Task: estimate the r2SCAN result for the Σ5 (310)[001] symmetric tilt coincidence-site-lattice boundary in CsCl-type RuAl with Mg occupying the Al site (replacing Al at the most open boundary site, coverage of one solute atom per 0.84 nm²) (remark: not checked against measurements).
Answer: segregation energy from a substitutional site in bulk RuAl (negative if bound) -1.07 eV

Q: What does r2SCAN give for substitutional Mn on Ru sites at the RuAl(110)/TiN(111) interface (Ti-terminated TiN) (most open Ru site substituted (one solute per 1.64 nm²), 13:21 commensurate cells, misorientation 11.3°, TiN strains 1.7% and -1.2%) (remark: not checked against measurements; an idealized interface, with no sites tried inside the TiN)?
A: The segregation energy from a substitutional site in bulk RuAl (negative if bound) is 0.64 eV.